DFT results

Within transition-state theory on RPBE with r2SCAN+rVV10's prefactor, a single cobalt adatom on Cu(100) whose surface layer is a quarter Pt (remark: not checked against measurements; the added element's arrangement is assumed; the prefactor is assumed, and may be tenfold off) is found to have a rate constant k_ex(25 °C) per path for exchange with a surface atom of 0.40 s⁻¹, a rate constant k_ex(100 °C) per path for exchange with a surface atom of 160 s⁻¹, a rate constant k_ex(250 °C) per path for exchange with a surface atom of 150000 s⁻¹ and a rate constant k_ex(400 °C) per path for exchange with a surface atom of 6.7e+06 s⁻¹.